Calculated properties

- Cs2SrSiS4 (space group P21/c): HSE06 hybrid DFT theoretical least direct gap 4.58 eV, theoretical band gap with spin-orbit coupling 4.56 eV
- rhombohedral In₂Li₂NbRh₂Ta (space group R3m, No. 160): r2SCAN meta-GGA formation energy -0.4 eV/atom